First-principles data

CsAl(NH2)4 [P4/n], (1 0 0) slab, terminated by H over NH, from the bulk band edges | r²SCAN+rVV10 | electron affinity (EA): 0.35 eV
GaSb-I, Si replacing Sb paired with a missing Sb atom | r2SCAN (remark: Si_Sb–v_Sb(-2) can rearrange into a lower defect; the host may rearrange around Si_Sb–v_Sb(-2); Si_Sb–v_Sb can rearrange into a lower defect) | (0/2-) defect level above the top of the valence band: 0.37 eV
(Lu0.75Bi0.25)2Sn2O7 [Fd-3m], chemically disordered alloy | HSE06 | theoretical bandgap energy: 4.51 eV
CsMnF4 [P4/n], (1 1 0) slab, terminated by F over CsMnF2, from the bulk band edges | r²SCAN+U | electron affinity (EA): 4.25 eV